Computed values

Al2CS in R3m | PBEsol+D3 | calculated widest gap near the Fermi level: 0.724 eV | calculated gap between filled and empty levels: 0.724 eV
CsLuS2 in P63/mmc, (11-20) surface, 9.9 Å film | rSCAN | ionization energy: 4.18 eV
fcc Ca in Fm-3m, (110) surface, 11.7 Å film | r²SCAN | density of states within about 0.2 eV of the Fermi level: 1.321 states/eV per atom
Cu3Ni3Se5S in P3m1 | r²SCAN | density of states within about 0.4 eV of the Fermi level: 0.536 states/eV per atom | energy of mixing from CuNiS2 and CuNiSe2 in the P3m1 structure: 0.677 meV/atom
YScAlN3 in C2/m, neutral Sc vacancy (V_{Sc}) (site 1 of 2), 36-atom simulation cell, with respect to the elemental phases | MACE-MPA-0 (machine-learned potential) | formation energy: 6.21 eV
ZrTiN2(110) slab in P4/mmm, 6.6 Å thick | LDA | density of states within about 0.2 eV of the Fermi level: 0.433 states/eV per atom
L12 TaCo3 | GGA-PBEsol | density of states within about 0.2 eV of the Fermi level: 0.980 states/eV per atom | mean Fermi velocity: 2.584 10⁵ m/s
tetragonal bismuth oxychloride in P4/nmm, freestanding sheet, 3 monolayers | HSE06@PBE | calculated smallest direct gap: 4.218 eV; vs experimental value: bulk BiOCl (P4/nmm): smallest direct gap = 3.5 eV (298 K, optical absorption)
InP (indium phosphide), (110) surface, 12.6 Å thick | HSE06@PBE | ionization energy: 5.58 eV; vs experimental value: ionisation energy = 5.69 eV ((110) face, photothreshold)
Ru (ruthenium), (0001) surface, 10.7 Å thick | LDA | surface energy: 3.22 J/m2
zinc-blende SiGe(110) slab, H-passivated thin film, t = 7.9 Å | revPBE | ionization energy: 4.54 eV
Sn2GeSi5 in Cm, neutral Si interstitial, 32-atom cell, from the pure elements | r²SCAN | formation energy: 2.97 eV
θ-alumina(001) slab, 10.9 Å thick | GGA-PBEsol | ionization energy: 6.66 eV
Al4AsSb3 in Amm2 | PET-OMAD-S (machine-learned potential) | formation energy: -0.17 eV/atom
Co2Au2In3Al3 in Pm | LAK | density of states within about 0.4 eV of the Fermi level: 0.323 states/eV per atom
TiMoS3Se in P3m1, neutral H interstitial (H_{i}), 24-atom simulation cell, with respect to the elemental phases | PBE+D3(BJ) | formation energy: -0.06 eV
InGaTe2, freestanding sheet | GGA-PBE (remark: doubtful) | ionization energy: 5.18 eV
Ag2BrCl in P4/mmm | HSE (remark: doubtful: it includes the strain energy of another functional's geometry) | energy of mixing from AgBr and AgCl in the Fm-3m structure: 4.801 meV/atom
HT-clinoenstatite magnesium metasilicate(001) slab, 9.9 Å thick | GGA-PBE | mean distance to the nearest neighbour: 1.695 Å | distance between the film's outermost nuclei: 8.459 Å | shortest distance between two atoms: 1.563 Å
PbSn2SSe2 in P3m1, Bi substitutional on Sn (Bi_{Sn}) (next to 3 S and 3 Se), with 12.5% bismuth | r²SCAN (remark: doubtful: the cells may differ in a second way, such as a distortion that only some of them made, so their differences needn't come from the stated change) | lattice constant c: 10.39 Å | change in volume per atom: 1.298 %
AgCu(11-20) slab in R-3m, 8.3 Å thick | r²SCAN | calculated band gap: 0.00 eV
MoReS4 in C2/m, sheet, 2 layers | PBE+D3(BJ) | cleavage energy: 0.59 J/m2
ZnAl6SiN8 in Pm, neutral N vacancy (V_{N}) (site 5 of 6), 32 atoms/cell | r²SCAN0 (remark: doubtful) | calculated widest gap near the Fermi level: 2.396 eV
InS (indium monosulfide) in P6_3/mmc | PBE+D3(BJ) | calculated smallest direct gap: 0.812 eV; vs experimental value: InS (β, orthorhombic): smallest direct gap = 2.58 eV
rock-salt zirconium nitride in Fm-3m, C substitutional on N (C_{N}), sublattice concentration 1/16 | GGA-PBE | substitution energy: 1.26 eV
Ti2MoAl(110) slab in Fm-3m, 4.4 Å thick | GGA-PBEsol | mean distance to the nearest neighbour: 2.578 Å | distance between the film's outermost nuclei: 2.304 Å | shortest distance between two atoms: 2.543 Å
NaSnN in P6_3mc | GGA-PBE | calculated widest gap near the Fermi level: 1.057 eV | calculated gap between filled and empty levels: 1.057 eV
Tl3NbSe4 in I-43m | GGA-PBE | lattice constant a: 8.025 Å | density: 6.567 g/cm³ | mean distance to the nearest neighbour: 2.739 Å | mean distance from Nb to its 4 nearest neighbours: 2.416 Å
Mg2GeSiN4 in Pc | GGA-PBEsol | lattice constant a: 5.085 Å | lattice constant b: 5.387 Å | lattice constant c: 8.275 Å
Ag2Nb2N3F3 in C2, Co substituting for Ag (next to 3 F and 2 N), 12.5% Co | r²SCANh | calculated gap between filled and empty levels: 0.837 eV | net spin moment of the cell: 2 μB | largest spin moment on one atom: 1.952 μB
Sn2GePb(11-20) slab in P3m1, 9.0 Å thick | GGA-PBEsol (remark: doubtful) | density of states within about 0.2 eV of the Fermi level: 0.321 states/eV per atom
In2GaAlN4 in Cm | PBE0@PBE | calculated band gap: 2.67 eV